Q: What does r2SCAN+rVV10 give for Na₂PbPaCl₈ (space group P2/m)?
A: The 6s-projected electron count per Pb site in the occupied bands is 2.0, the mean energy of the filled lead 6s states measured from the valence band edge is -7.59 eV, the 6p-projected electron count per Pb site in the occupied bands is 1.2, the 6d-projected electron count per Pa site in the occupied bands is 2.1, the 5f-projected electron count per Pa site in the occupied bands is 1.8 and the mean energy of the filled protactinium 5f states measured from the valence band edge is -1.56 eV.